First-principles data

Within MS2, hexagonal InNi2 (space group P6_3/mmc) is found to have a density of states within about 0.2 eV of the Fermi energy of 0.684 states/eV per atom.